Calculated properties

PuS<sub>6</sub>Y<sub>5</sub> (C2/m) / hybrid DFT (HSE06) / theoretical electronic band gap: 0.00 eV